First-principles data

Formula & Space group & System & Functional & Surface formation energy [J/m²] \\
\hline
La4N2SSe2 & C2/m & (010) surface plane, slab thickness = 8.0 Å & PBEsol & 0.99 \\